| Crystal | Case | Theory | Remark | Core-level C 1s binding-energy shift (relative to C bonded to H and 2 C in gaseous aniline, a mean over 5 such atoms, after adding the adsorbate-free surface's work function) [eV] |
|---|---|---|---|---|
| clean Cu(100) | C atom (bonded to H and 2 C, and to Cu of the surface; one of 5 alike) of intact adsorbed aniline, adsorption density 0.99 nm⁻² | PBEsol ΔSCF on r²SCAN+rVV10 geometries | not checked against measurements | -0.53 |